Simulation summary

With r²SCAN ΔSCF on r²SCAN+rVV10 geometries, we obtain for a surface O atom (bonded to H and Si, and to Al of the adsorbate; donating an H bond to O; level with the adsorbate-free surface's top heavy atom) beside intact adsorbed Al(OMe)3 on α-cristobalite SiO$_{2}$(101) slab with single (Q3) silanols at a coverage of 4.9 nm⁻² (coverage 0.61 × 10¹⁴ cm⁻²) (remark: its lab check passed, but had no case like this) an O 1s binding energy (referenced to the vacuum level of the adsorbate-free surface, calibrated to one measured line) of 540.01 eV, an O 1s binding energy shift relative to the substrate peak of 2.04 eV, an initial-state term of ΔE$_{B}$(O 1s) relative to the substrate line of 1.70 eV and a final-state contribution to the O 1s core-level shift relative to the substrate peak of 0.34 eV.